First-principles data

KClF₆ (R3̄m), +1.6% (112̄0) biaxial strain
functional: HSE06 hybrid DFT
computed min. direct gap: 4.558 eV
strain energy per atom: 0.083 meV/atom
mean in-plane normal stress in the tension-positive convention: 0.427 GPa

CdGeI₄ (C2/m)
functional: r²SCANh
computed min. direct gap: 2.912 eV